{"compound": "ZrSiS", "space_group": "P4/nmm, no. 129", "method": "PBEsol", "ρ [g/cm³]": 5.06, "decomposition energy (negative if stable) [meV atom⁻¹]": -125, "DOS at the Fermi level [per eV per atom]": 0.15, "measured": "density = 4.91 g/cm³ (tetragonal, directly measured density)"}
{"compound": "PbTi3O7", "space_group": "R-3, no. 148", "method": "r²SCAN", "magnetic moment per atom [μB per atom]": 0.0}